DFT results

compound, symmetry, system, functional, result
Sr3Ca3HfSn5O18, P21/m, (011) surface, DFT (r2SCAN), valence band maximum below the vacuum level 4.80 eV
Tl2Ba2La2Mg11F34, P-1, temperature: 300, "Boltzmann equation in PET-MAD, on a structure that the potential relaxed and DFT didn't", "MLIP-BTE ⟨κ_lat⟩ at room temperature 1.09 W m-1 K-1; lattice thermal conductivity (LTC) along the highest-LTC direction, MLFF-based BTE, 300 K 1.20 W m-1 K-1; lowest directional lattice thermal conductivity at room temperature from the Boltzmann transport equation with a machine-learning interatomic potential 0.97 W m-1 K-1; ratio of maximum to minimum directional lattice thermal conductivity at room temperature from the Boltzmann transport equation with a machine learning interatomic potential 1.24; average lattice thermal conductivity without isotope scattering at room temperature from the Boltzmann transport equation with a machine-learned interatomic potential 1.09 W m-1 K-1; MLIP-predicted mean relative line width of the phonon modes at room temperature from the Peierls-Boltzmann equation 4.58 %"